| crystal | symmetry | system | functional | result |
|---|---|---|---|---|
| Mg2Zn2STe3 | Pmm2 | +2% uniaxial strain along [100] | OFR2 | strain energy per atom 1.766 meV per atom; applied uniaxial stress (σ > 0 for tension) 0.980 GPa |
| rhombohedral Ba₄N₂HI | No. 166 | uniaxial strain ε = +1.5% along [0001] | DFT-r2SCAN | strain energy per atom 1.004 meV per atom; applied uniaxial stress (σ > 0 for tension) 0.775 GPa |
| orthorhombic Mg₂SnGeN₄ | No. 31 | uniaxial strain ε = -0.5% along [100] | DFT-PBEsol | strain energy per atom 0.233 meV per atom; applied uniaxial stress (σ > 0 for tension) -1.171 GPa |
| AlB6N4P3 | R3m | +3% biaxial strain in the (0001) plane, other dimensions held | DFT-r2SCAN | strain energy per atom 25.80 meV per atom; average in-plane stress (σxx + σyy)/2 (tensile > 0) 14.24 GPa |
| stannite-type CuMn₂InSe₄ | - | -0.75% equibiaxial strain in (001) | SevenNet-0 (machine-learned potential) | strain energy per atom 0.328 meV per atom; average in-plane stress (σxx + σyy)/2 (tensile > 0) -0.274 GPa |
| tetragonal Cs₂PdH₄ | No. 136 | uniaxial strain ε = +1.2% along [001] | optPBE-vdW | strain energy per atom 0.075 meV per atom; applied uniaxial stress (σ > 0 for tension) 0.151 GPa |
| orthorhombic CdZnSSe | No. 25 | +1.2% equibiaxial strain in (001) | MACE-MPA-0 (machine-learned potential) | strain energy per atom 1.122 meV per atom; average in-plane stress (σxx + σyy)/2 (tensile > 0) 0.596 GPa |
| Mg2CdZnO4 | P-4m2 | +1% uniaxial strain along [001] | DFT-PBEsol | strain energy per atom 0.065 meV per atom; applied uniaxial stress (σ > 0 for tension) 0.459 GPa |